gaseous IrOBr3⁺ (doublet, cation of: tribromooxoiridium) was studied in ωB97X-D3(BJ), where its largest Br-Ir-O angle equals 119 degrees.